First-principles data

* amorphous InGaZnO4 with a low mass density of 5.53 g cm⁻³, O atom (bonded to 3 In and 1 Zn at 1.93 to 2.47 Å), pristine, quenched model 6: LAK on r2SCAN geometries (remark: such values missed their lab check; a learned potential made the glass; the sign means little, as η is near 1) ¹⁷O quadrupolar coupling constant C_Q 1.79 MHz
* amorphous In-Ga-Zn oxide (In:Ga:Zn = 5:1:6), O atom (bonded to 2 In and 1 Zn; 1.82 Å from the defect) at interstitial H (charge -1; as a hydroxyl; nearest metals In at 2.6 Å, Zn at 2.6 Å, In at 2.7 Å, Zn at 2.7 Å and In at 2.8 Å): r²SCAN (remark: such values missed their lab check; a learned potential made the glass; the structure isn't a minimum in HSE06; it may ionize in a larger cell; metals trap two of the electrons, and in HSE06 such forms are almost never as stable as charge +1; the sign means little, as η is near 1) ¹⁷O quadrupolar coupling constant C_Q 3.09 MHz, EFG tensor asymmetry 0.98